compound  space group  case  functional  remark  result
Mg-La-Y compound Mg5La4Y  P4/mmm, tetragonal  (101)-oriented surface, 11.4 Å thick film  DFT-HSE06  -  computed band gap 0.00 eV
As1 Ga2 P1  P2_1/m, monoclinic  -  DFT-PBEsol  -  volume per atom 21.5 Å³/atom
molybdenum nickel silicide (MoNi2Si3)  Pmc2_1, orthorhombic  neutral Ni vacancy (next to 3 Mo, 2 Ni and 5 Si), periodic cell with 24 atoms  DFT-r2SCAN  -  average outward breathing displacement of the defect's nearest neighbours -0.044 Å; maximum host-atom displacement 0.173 Å
yttrium gold silicide (YAuSi)  P-6m2, hexagonal  (11-20)-oriented surface, 10.7 Å thick film  DFT-r2SCAN  -  N(E) within ~0.2 eV of E_F 0.406 states/eV per atom
Pd-Cu-Ga compound Pd3CuGa2  C2/c, monoclinic  substitutional Ag on the Cu site, site fraction 1/4  HSE12s  -  N(E) within ~0.4 eV of E_F 0.213 states/eV per atom
Pd-Cu compound PdCu5  Cmmm, orthorhombic  substitutional Zn on the Pd site, dopant: Zn, 16.7%  HSE03  -  N(E) within ~0.4 eV of E_F 0.240 states/eV per atom
copper titanium germanide (CuTiGe)  I4/mmm, tetragonal  (001)-oriented surface, 13.0 Å thick film  r2SCAN+SOC  -  work function Φ 3.56 eV
Sc-Ti-Zn compound Sc4Ti2Zn7  R3m, rhombohedral  -  DFT-r2SCAN  doubtful  volume per atom 17.2 Å³/atom
ScSnO2  R-3m  (11-20) surface, 8.0 Å film  DFT-HSE06  doubtful: it includes the strain energy of another functional's geometry  γ_surf 1.02 J m⁻²
Hf-Zr-Ga compound HfZrGa2  I4_1md, tetragonal  (110)-oriented surface, 8.1 Å thick film  TM  -  work function Φ 4.39 eV
magnesium titanium niobium oxide (MgTiNb2O8)  C2, monoclinic  neutral O vacancy (site 4 of 4), 24 atoms per supercell, pure elements as reference  r2SCAN+D3(BJ)-ATM  -  defect formation enthalpy ΔH_f 5.38 eV
Ba3CaTe2Se2  Cmmm  -  DFT-HSE06  -  average distance d_avg from Te to the 6 nearest atoms 3.355 Å